Q: What does B3LYP-D4/C-PCM with 12 explicit outer waters give for [TaOCl(OH)3(H2O)]− in water (octahedral structure, 2S + 1 = 1)?
A: The average Ta–Cl bond length is 2.853 angstrom, the average Ta–O distance to the oxo ligands is 1.789 angstrom, the mean Ta–OH bond distance is 1.975 angstrom, the mean Ta–O(water) bond distance is 2.222 angstrom, the hydrogen-bond number NHB (donor: solute, acceptor: outer waters) is 5 and the number of hydrogen bonds accepted from outer-sphere water molecules is 9.

Q: What does B3LYP-D4/C-PCM with 12 explicit outer waters give for [TaCl6]− in water (octahedral structure, 2S + 1 = 1)?
A: The average Ta–Cl bond length is 2.386 angstrom, the hydrogen-bond number NHB (donor: solute, acceptor: outer waters) is 0.00 and the number of hydrogen bonds accepted from outer-sphere water molecules is 3.

Q: What does B3LYP-D4/C-PCM with 12 explicit outer waters give for [TaOCl(OH)4]²⁻ in aqueous solution (octahedral structure, 2S + 1 = 1)?
A: The average Ta–Cl bond length is 2.919 angstrom, the average Ta–O distance to the oxo ligands is 1.780 angstrom, the mean Ta–OH bond distance is 2.021 angstrom, the hydrogen-bond number NHB (donor: solute, acceptor: outer waters) is 3 and the number of hydrogen bonds accepted from outer-sphere water molecules is 10.